With HSE06, we obtain for Al₃AgSc₄ (#47) (remark: without LO-TO splitting) a highest Γ-point phonon frequency of 331 cm⁻¹.